1. benzotriazole adsorbed on bare monoclinic HfO2(-111), coverage 0.76 per nm², intact: r2SCAN+rVV10 (remark: at best metastable, as a reacted form is lower in r2SCAN+rVV10) deformation energy of the surface 0.51 eV, deformation energy of the adsorbate 0.09 eV, interaction energy of the deformed adsorbate and surface -2.42 eV, nonlocal dispersion term of the adsorption energy -0.55 eV
2. amorphous Si₃₆O₇₅H₆ cell representing SiO₂ with one OH per six silicon atoms, one Cl2 molecule, at one cell's bottleneck, centred 0.73 Å from the nearest atom of the undisturbed glass, closest contact Cl to H 2.31 Å: r2SCAN+rVV10 (remark: not checked against measurements; the glass is a bond-switching model) barrier to permeation (highest point of the easiest path through the glass, relative to the free gas) 0.88 eV, barrier to diffusion (highest point of the easiest path through the glass, relative to the lowest site) 1.33 eV, zero-point correction to the barrier to permeation 0.03 eV